crystal, case, theory, remark, "log10 of the rate of crossing the barrier in s⁻¹ (from the gas at 1 Torr, per free site, 25 °C)", "log10 of the rate of crossing the barrier in s⁻¹ (from the gas at 1 Torr, per free site, 250 °C)", "log10 of the rate of crossing the barrier in s⁻¹ (from the gas at 1 Torr, per free site, 600 °C)", "log10 of the rate constant of crossing the barrier in s⁻¹ (from the adsorbed state, 25 °C)"
"slab of Si(100)-(2×1) with one NH₂ and one H bonded to every dimer, NH₂ lining one side of the row and H the other", "etch step (*Si)2(*SiH)Si(NH2) + H2O(g) → (*Si)2(*SiH)Si(OH) + NH3(g) (H2O replacing NH2), 1.18 nm² cell", transition-state theory on RPBE//r2SCAN+rVV10, r2SCAN+rVV10 missed its lab check on barriers, -14.2, -7.6, -4.0, -6.4